## Ba1 F4 Mg1 in Cmc21
PBEsol results
lowest optical phonon frequency at Γ (imaginary shown as negative): 49.20 1/cm
mean electronic dielectric constant ε_∞: 2.343
static refractive index n(0) averaged over directions: 1.531
experiment: refractive index = 1.4436 (single crystal, at 1064.2 nm, least principal value, 298 K)

## kesterite Cu2CdGeS4 in I-4
r2SCAN+rVV10 results
formation energy: -0.56 eV/atom

## Nb1 Pt1 S2 Se2 in P-3m1
rVV10 results
remark: without LO-TO splitting
highest optical phonon frequency at Γ: 339 1/cm

## Mg3HgTe4 in P-43m, at 6 GPa
rMGGAC results
calculated VBM–CBM gap: 2.43 eV

## ScTiRu in P-62m
r2SCAN results
mass per unit volume: 6.043 g/cc
mean nearest-neighbour distance: 2.600 Å
lattice constant a: 6.518 Å
lattice constant c: 4.345 Å
mean first-shell distance ⟨R⟩ for the Ru site: 2.633 Å

## In2Al2As3Sb in R3m, +3% uniaxial strain along [1-100]
PBEsol results
remark: without LO-TO splitting
highest optical phonon frequency at Γ: 343 1/cm

## Ca1 Ga2 Pd2 Sr1 in P-3m1, using the SrCaAu2Ga2 cell parameters
r2SCAN results
lowest optical phonon frequency at Γ (imaginary shown as negative): 56.92 1/cm

## Al2 B2 Ga1 N5 in Imm2
r2SCAN0 results
calculated E_g^dir: 5.221 eV

## Al2 Ga1 N2 P1 in Cm
PBEsol results
electronic DOS in a window of about ±0.4 eV centered on the Fermi energy: 0.111 states/eV per atom
frequency of the highest optical mode at Γ in the computed cell: 700.3 1/cm

## GaGe2Bi in I-42d
LDA results
electronic DOS in a window of about ±0.2 eV centered on the Fermi energy: 0.112 states/eV per atom

## Ba1 Bi1 H1 Hg1 in P4/nmm
LDA results
elastic constant C33: 72.49 GPa
elastic constant C44: 28.98 GPa
Poisson's ratio ν_H in the Hill approximation: 0.274
longitudinal wave speed c_L in a polycrystal: 2.961 km/s
transverse sound velocity v_t of the polycrystalline aggregate: 1.652 km/s
Debye temperature Θ_D from the average sound velocity: 191.1 K

## Ge2 Si4 Ta1 Ti2 in C222
r2SCAN results
electron-phonon resistivity at 300 K: 14.3 μΩ-cm

## Ag6 Al1 Ca2 Ga3 in P-6m2
PBEsol results
remark: without LO-TO splitting
highest optical phonon frequency at Γ: 303 1/cm

## AlB2-type ZrB2 in P6/mmm
r2SCAN+D3(BJ)-ATM results
electronic DOS in a window of about ±0.4 eV centered on the Fermi energy: 0.099 states/eV per atom
Drude ħω_p (rms average over x, y and z): 4.579 eV
intraband plasma frequency ω_p (E ∥ ab): 4.648 eV
intraband plasma energy for polarisation parallel to the c axis: 4.438 eV
direction-averaged ρλ: 22.63 10⁻¹⁶ Ω m²
product of resistivity and electron mean free path in the ab plane: 21.96 10⁻¹⁶ Ω m²

## Pt5Ni in P4/mmm
PET-OMat-S (machine-learned potential) results
remark: without LO-TO splitting
highest optical phonon frequency at Γ: 235 1/cm

## Ag1 Ga2 Zr1 in P4/mmm, (001) plane strained biaxially by -1.5%
LDA results
volume per atom: 16.4 Å3/atom

## Al2 Ga1 Sb3 in I-4m2, at a pressure of 1.5 GPa
sX-LDA results
calculated VBM–CBM gap: 1.23 eV

## Ba1 Cd2 K2 O4 in C2/m
HSE06 results
calculated VBM–CBM gap: 2.75 eV

## InGaNBi in Pm
PBEsol results
formation energy: 0.03 eV/atom

## Si1 Ti1 in P4/mmm
PBEsol results
formation energy: -0.05 eV/atom
experiment: Si1 Ti1 (Pnma): formation enthalpy = -159 kJ/mol

## Ca1 In2 Se4 in Fd-3m
PET-OMat-S (machine-learned potential) results
remark: without LO-TO splitting
highest optical phonon frequency at Γ: 212 1/cm

## S3 Se1 Ta1 W1 in P3m1
r2SCAN+D3(BJ) results
remark: without LO-TO splitting
highest optical phonon frequency at Γ: 421 1/cm

## B2 Fe1 Re1 in Amm2
SevenNet-l3i5 (machine-learned potential) results
lowest optical phonon frequency at Γ (imaginary shown as negative): 104.4 1/cm

## S4 Se4 Ta1 V3 in P3m1
rVV10 results
electronic DOS in a window of about ±0.4 eV centered on the Fermi energy: 0.514 states/eV per atom
spin polarization near the Fermi level: -21.88 %
shear modulus (VRH average): 22.72 GPa
aggregate Young's modulus Y (VRH): 58.66 GPa
elastic constant C11: 147.5 GPa
elastic constant C12: 48.79 GPa

## Ag1 O2 Rb5 Te1 in P4/mmm
PBEsol results
formation energy: -0.98 eV/atom

## BaCaIn2AsP in C2/m
MACE-MPA-0 (machine-learned potential) results
volume per atom: 29.3 Å3/atom

## Al3 As3 In2 P2 in R3m, (0001) plane strained biaxially by +0.5%
PBEsol results
remark: doubtful
static ε_r: 12.7

## Cu3AsS4 in I-42m
SCAN+rVV10 results
remark: doubtful: it includes the strain energy of another functional's geometry
formation energy: -0.33 eV/atom
experiment: Cu3AsS4 (phase not stated): formation enthalpy = -172.2 kJ/mol (298 K, EMF)

## Al1 Co1 Pt1 Ti1 in F-43m
r2SCAN results
remark: not the ground state
magnetic moment: 0.50 μB per atom

## VFe3O6 in R3
BEEF-vdW results
remark: not the ground state
electronic DOS in a window of about ±0.4 eV centered on the Fermi energy: 0.653 states/eV per atom
spin polarization near the Fermi level: -90.72 %
highest spin magnetic moment among all atomic sites: 3.853 Bohr magnetons
ΔH_mix relative to Fe2O3 (R-3c) and V2O3 (R-3c): -86.10 meV/atom

## Cd1 Mg1 S4 Zn2 in R3m, -3.6% [11-20] uniaxial strain, lateral dimensions fixed
r2SCAN results
elastic strain energy: 9.324 meV/atom
uniaxial normal stress (compression negative): -3.910 GPa

## Li3 Tl1 in Fm-3m
r2SCAN results
lowest optical phonon frequency at Γ (imaginary shown as negative): 182.2 1/cm